Simulation summary

| compound | symmetry | case | theory | remark | result |
|---|---|---|---|---|---|
| Pb3Sn3S4Se2 | P3m1 | neutral Pb-on-Se antisite (next to 6 Sn), 36-atom cell, from the pure elements | HSE06 | doubtful: it includes the strain energy of another functional's geometry | defect formation energy 2.52 eV |
| La2Pd4GeAs3 | C222, no. 21 | P_As (5-fold site), substituted fraction x = 1/9 | PBEsol | - | substitution energy -0.30 eV |